At the r²SCAN level, an In atom (with a share of the trapped electrons; neighbours O at 2.14, 2.21 and 2.22 Å; nearest metal In at 2.86 Å; 5.94 Å from the defect) at interstitial H (charge -1; as a hydroxyl; nearest metals Ga at 2.4 Å, Ga at 2.5 Å, Ga at 2.6 Å, Ga at 3.0 Å and In at 3.1 Å) in amorphous In-Ga-Zn oxide (In:Ga:Zn = 1:4:1) (remark: not checked against measurements; a learned potential made the glass; metals trap two of the electrons, and in HSE06 such forms are almost never as stable as charge +1; without the cell's charged background, about 0.2 eV higher per unit of positive charge; with the core hole its sign may differ) shows an initial-state indium 1s core-electron binding energy minus its mean value in the film without defects of 0.36 eV and a ΔEB(In 1s, initial state) with respect to the same site in the defect-free cell of -0.31 eV.
At the r²SCAN level, Ge_In at the P-core Lomer edge dislocation in indium phosphide in F-43m (Burgers vector 1/2⟨110⟩, line along ⟨110⟩, glide plane (001), core structure: 5/7 ring, one defect per 16.7 Å of line) (remark: the crystal between the cell's cores is strongly sheared) shows a distance between germanium and its closest atom in the bulk, charge +1 of 2.38 angstrom and a Löwdin atomic charge on Ge in the bulk (q = +1) of 0.35 e.
At the r2SCAN+rVV10 level, a free-standing (001) slab of monoclinic (P21/c) ZrO2 with 6 cation layers (2×1 cell, bare, doped with 1 Ge for Zr per 54 Å² cell, dopants in the middle layers) (remark: not checked against measurements; the doped film is only metastable) shows a mean doping-induced bond-vector change in cation layer 1 from the surface, averaged over both faces of 0.06 angstrom, a mean doping-induced bond-vector change in cation layer 2 from the surface, averaged over both faces of 0.09 angstrom and a mean doping-induced bond-vector change in cation layer 3 from the surface, averaged over both faces of 0.14 angstrom.
According to HISS + transition-state theory with r2SCAN prefactors, interstitial hydrogen in amorphous indium silicon oxide (In:Si = 5:1) (155-atom sample no. 2) (remark: a learned potential made the glass; the activation energy is too high, to judge by measurements on In-Ga-Zn oxides) has an activation energy of diffusion for the defect in the +1 charge state, 100–400 °C of 1.47 eV and a common logarithm of the pre-exponential diffusion constant D₀ in cm² s⁻¹, charge state +1, 100 to 400 °C of -1.0.
According to transition-state theory on rev-vdW-DF2//r2SCAN+rVV10, the reaction Al-O-H* + SiCl4 → Al-O-SiCl3* + HCl (next cycle's ligand exchange; following O-H* + AlMe3 → O-AlMe2* + CH4 and then O-AlMe2* + H2O → O-AlMe(OH)* + CH4 and then O-AlMe(OH)* + H2O → O-Al(OH)2* + CH4; the grafted Al is bonded to one O and one OH of the surface) on α-cristobalite SiO2(101) with a single-silanol density of 4.9 nm⁻² (1.63 nm² cell) (remark: r2SCAN+rVV10 missed its lab check on barriers; a barrierless path may exist; the starting surface has a lower form) has a log10(kf/s⁻¹) at 300 °C starting from the adsorbed pre-reaction complex of 9.0 and a log10(kf/s⁻¹) at 400 °C starting from the adsorbed pre-reaction complex of 9.3.
At the r²SCAN level, an O atom (bonded to 3 In; 3.36 Å from the defect) at an O vacancy (charge 0; the missing O was bonded to 3 In; nearest metals In at 1.6 Å, In at 2.2 Å, In at 2.6 Å, In at 2.8 Å and Ga at 3.0 Å) in amorphous In-Ga-O with In:Ga = 3:1 (remark: such values missed their lab check; a learned potential made the glass) shows an electric quadrupole coupling constant C_Q of the O-17 nucleus of 4.61 MHz and a quadrupolar asymmetry parameter ηQ of 0.38.
At the PBEsol on HSE06 geometries level, Ag on Zr's site in monoclinic ZrO2 in P21/c (charge 0, spin 1/2, about C1 symmetry, nucleus: O with 3 Zr at 2.08 to 2.18 Å, 2.7 Å from the atom with the most spin) (remark: a lower, rearranged state exists) shows an isotropic ¹⁷O hyperfine constant A_iso of -2.42 MHz, an A_dip(¹⁷O) (A∥ = A_iso + 2A_dip) of -5.76 MHz, a ¹⁷O quadrupole coupling constant of 0.92 MHz and a Voronoi atomic spin population ρ of 0.036 electrons.
At the HSE06 level, Hf on Al's site next to La on Al's site in alpha-Al2O3 in R-3c (in its lowest form at each charge) (remark: not checked against measurements) shows a (+/0) charge transition level above the VBM of 6.66 eV, a pressure derivative of the (+1/0) level position above the valence-band maximum of 11 meV/GPa and a pressure coefficient of EC − ε(+1/0) of 40 meV/GPa.
At the BEEF-vdW on rev-vdW-DF2 geometries level, an ordered monolayer of the alkyne C12H5F17 (R-C≡CH → RCC* + ½ H2, R = 1H,1H,2H,2H-perfluorodecyl) on bare Al(111) substrate (2.9 molecules per nm², 1 per cell) (remark: this kind of calculation missed its lab check; such changes were mostly too negative; a thicker slab binds a little more weakly) shows a work function change upon coating of 0.43 eV.
At the r2SCAN+rVV10//rev-vdW-DF2 level, CH2OH adsorbed on Mo(321) precovered with 3.0 (CH3)3CN per nm² (1.67 nm² cell) (remark: the same calculation in rev-vdW-DF2 missed its lab check on clean surfaces; the layer has a lower arrangement that the search missed; the search may have missed a lower arrangement of the layer) shows a formation energy w.r.t. CH4(g) + H2O(g) + H2(g) of 0.30 eV.
According to PBEsol on HSE06 geometries, La on Hf's site next to a vacancy of O in HfZrO4 in Pc (polar orthorhombic phase, Hf and Zr in alternate (001) planes, charge 0, spin 1/2, on the O site with 2 Hf and 1 Zr at a mean 2.11 Å, about C1 symmetry, nucleus: La with 7 O at 2.30 to 2.82 Å, part of the defect, 3.7 Å from the atom with the most spin) (remark: the isotropic part lacks core polarization) has an A_iso(¹³⁹La) of 348 MHz and an axial component T of the ¹³⁹La A-tensor (A∥ = a_iso + 2T) of 40.8 MHz.
At the r2SCAN+rVV10 level, polar orthorhombic (Pca21) HfO2 with La on 3.12% of the cation sites and P on 3.12% of the cation sites (stress-free, one quasi-random Hf30LaPO64 cell, uniform polarization reversal through the tetragonal structure) (remark: not checked against measurements; the tetragonal structure is distorted) shows a polarization switching barrier of 37.9 meV per formula unit, a total energy change on polarization reversal with the dopant configuration frozen of -12.4 meV per formula unit and a ferroelectric polarization Ps along c, half of the total reversal 2P_s of 46.5 μC/cm².
According to PBEsol on r2SCAN geometries, interstitially incorporated W in amorphous GeSe (charge +1, Fermi level at mid-gap, mean over cells' lowest sites) (remark: not checked against measurements; a learned potential made the glass) has a solution energy with bulk tungsten as the reference state of 0.95 eV and an E_sol (ref. free W atom) of -8.19 eV.
According to HSE06 on r2SCAN geometries, a Zn atom (bonded to 4 O; 3.71 Å from the defect) at an O vacancy holding one H (charge +1; as H on metal; the missing O was bonded to 3 In and 1 Zn; nearest metals In at 1.8 Å, Zn at 2.0 Å, In at 2.2 Å, Ga at 3.5 Å and Zn at 3.7 Å) in a-In–Ga–Zn–O with cation ratio In:Ga:Zn = 2:1:2 (remark: such values missed their lab check; a learned potential made the glass; includes a lasting rearrangement of the glass) has a ⁶⁷Zn quadrupole coupling C_Q (eQV_zz/h) of 25.0 MHz.
At the harmonic transition-state theory on r2SCAN+rVV10//rev-vdW-DF2 level, loss of one Cl atom from adsorbed AlH(CH3)Cl to the surface, forming AlH(CH3)* and Cl*, on Al-terminated Ni2Al3(10-11) (remark: the same calculation in rev-vdW-DF2 missed its lab check on barriers; an earlier saddle may be higher) shows a log10 of the rate constant of the forward reaction in s⁻¹ at 200 °C of 11.0, a log10 of the rate constant of the forward reaction in s⁻¹ at 300 °C of 11.3, a log10 of the rate constant of the forward reaction in s⁻¹ at 400 °C of 11.5, a log10 of the backward rate constant in site⁻¹ s⁻¹ at 300 °C and unit coverages of 9.5 and a log10 of the reactive sticking probability at 300 °C of 0.0.
According to r²SCAN, polar orthorhombic ZrO2 (S.G. 29, Pca21), 1.56% O site vacancies, uncompensated ((111) film at +2% biaxial strain, Zr32O63 cell, uniform polarization reversal with the polar and spacer layers swapping roles) (remark: the same calculation in r2SCAN+rVV10 missed its lab check; real films switch at far lower fields) has an intrinsic coercive field for forward switching, from the steepest slope of the energy path of 7.1 MV/cm and an intrinsic switching field from the maximum slope of the energy path, backward of 5.5 MV/cm.